DFT results

DFT (r2SCAN) gives a Ga dopant on a C site ($\mathrm{Ga_{C}}$) in silicon carbodiimide nitride (Si$_2$CN$_4$) (Aea2, No. 41) (remark: the spin is unsure) a unpaired electrons (charge 0) of 1, a unpaired electrons (charge -1) of 0.0 and a unpaired electrons (charge -3) of 0.0.
DFT (r2SCAN) predicts that a Fe dopant on a Ta site ($\mathrm{Fe_{Ta}}$) in ferroelectric lithium tantalate has a unpaired electrons (charge -3) of 4, a local moment on the Fe atom (charge +5, in its PAW sphere) of 1.76 μB, a local moment on the Fe atom (charge +4, in its PAW sphere) of 2.00 μB, a local moment on the Fe atom (charge +2, in its PAW sphere) of 2.27 μB, a local moment on the Fe atom (charge +1, in its PAW sphere) of 2.29 μB and a local moment on the Fe atom (charge 0, in its PAW sphere) of 2.43 μB.